Compound  Space group  System  Method  Remark  Result  lab value
TaV$_{2}$Pd$_{2}$  Fmmm, orthorhombic  -  BEEF-vdW  -  density of states within about 0.4 eV of the Fermi energy 1.024 states/eV per atom; E$_{mix}$ (ref. Ta$_{3}$Pd$_{2}$ and V$_{3}$Pd$_{2}$, both I4/mmm) 63.09 meV per atom  -
WCuAl  P4/nmm, tetragonal  -  r2SCAN  -  density of states within about 0.4 eV of the Fermi energy 0.382 states/eV per atom; maximum zone-centre vibrational frequency of the computational cell 309.1 cm⁻¹  -
TiAl5  P6322  -  AM05  -  density of states within about 0.4 eV of the Fermi energy 0.751 states/eV per atom; largest local magnetic moment (spin contribution) 0.000 μB  -
MgPtCu$_{2}$  P4/mmm, tetragonal  -  HSE06  -  density of states within about 0.4 eV of the Fermi energy 0.188 states/eV per atom; maximum zone-centre vibrational frequency of the computational cell 306.5 cm⁻¹  -
NbTaC2  P4mm  -  LDA  -  density of states within about 0.4 eV of the Fermi energy 0.325 states/eV per atom  -
BaCaNiSbO$_{6}$  F$\bar{4}$3m, cubic  -  BLYP  doubtful: the average over energy may be far from the value at the Fermi level itself, and can even change the other way  density of states within about 0.4 eV of the Fermi energy 0.331 states/eV per atom  -
BaSr$_{2}$MgAg$_{2}$  I4mm, tetragonal  -  r2SCAN  -  density of states within about 0.4 eV of the Fermi energy 0.782 states/eV per atom; maximum zone-centre vibrational frequency of the computational cell 159.7 cm⁻¹; E$_{mix}$ (ref. Ba$_{3}$MgAg$_{2}$ and Sr$_{3}$MgAg$_{2}$, both P4/mmm) 5.098 meV per atom  -
MoN (molybdenum mononitride)  I4/mmm, tetragonal  same cell size and shape as CrN  SCAN+rVV10  -  density of states within about 0.4 eV of the Fermi energy 0.648 states/eV per atom  -
Ge  R-3m  -  HSE06  doubtful  density of states within about 0.4 eV of the Fermi energy 0.306 states/eV per atom; maximum zone-centre vibrational frequency of the computational cell 196.4 cm⁻¹  -
SrNbO3  Imma  -  r2SCAN  -  density of states within about 0.4 eV of the Fermi energy 0.260 states/eV per atom  -
WNi$_{3}$  R$\bar{3}$m, rhombohedral  -  PBEsol  -  density of states within about 0.4 eV of the Fermi energy 1.470 states/eV per atom; spin polarization near the Fermi level 20.86 %; maximum zone-centre vibrational frequency of the computational cell 238.9 cm⁻¹; largest local magnetic moment (spin contribution) 0.549 μB  -
Pt$_{8}$Ag  I4/mmm, tetragonal  -  r2SCAN+SOC  -  density of states within about 0.4 eV of the Fermi energy 1.213 states/eV per atom  -
FeNiSb  P-62m  -  PBEsol+SOC  not the ground state  density of states within about 0.4 eV of the Fermi energy 0.967 states/eV per atom; largest local magnetic moment (spin contribution) 2.392 μB; maximum magnitude of the site-projected orbital moment 0.104 μB  -
In6AsP2Sb3  C2/m  -  HSE06  -  density of states within about 0.4 eV of the Fermi energy 0.384 states/eV per atom  -
Ti6HfAl  P-6m2  -  TPSS  -  density of states within about 0.4 eV of the Fermi energy 1.112 states/eV per atom  -
alpha′-CoFe  -  -  r2SCAN  -  density of states within about 0.4 eV of the Fermi energy 0.432 states/eV per atom; spin polarization near the Fermi level -37.55 %; largest local magnetic moment (spin contribution) 3.099 μB  ordered moment = 3 μB (CuZn type, for Fe, ordered state)
Hf$_{3}$Au$_{6}$Zn$_{2}$Ga  Immm, orthorhombic  -  HSE06  -  density of states within about 0.4 eV of the Fermi energy 0.262 states/eV per atom  -
Mg$_{6}$Hf$_{2}$ZrIn$_{3}$  C2/m, monoclinic  under 2 GPa  HSE06  -  density of states within about 0.4 eV of the Fermi energy 0.350 states/eV per atom  -
Ni6Ga4MgAl  I4/mmm  -  BLYP  -  density of states within about 0.4 eV of the Fermi energy 0.491 states/eV per atom  -
Au4In2SnBi3Sb2  I-42m  -  r2SCAN+SOC  -  density of states within about 0.4 eV of the Fermi energy 0.402 states/eV per atom; E$_{mix}$ (ref. Au$_{2}$InSn$_{2}$Sb and Au$_{2}$InBi$_{2}$Sb, both P$\bar{4}$m2) -5.326 meV per atom  -
Al5Ga  C2  -  PBEsol  -  density of states within about 0.4 eV of the Fermi energy 0.237 states/eV per atom; maximum zone-centre vibrational frequency of the computational cell 416.6 cm⁻¹  -
V$_{6}$Mo$_{3}$ZnRu$_{2}$  Immm, orthorhombic  -  r2SCAN  -  density of states within about 0.4 eV of the Fermi energy 0.659 states/eV per atom  -
LuScAl$_{4}$S$_{8}$  C2/m, monoclinic  same cell size and shape as LuScIn$_{4}$S$_{8}$  LDA  -  density of states within about 0.4 eV of the Fermi energy 0.405 states/eV per atom  -
Mo$_{2}$WAl$_{9}$  Fmmm, orthorhombic  -  vdW-DF2  -  density of states within about 0.4 eV of the Fermi energy 0.439 states/eV per atom  -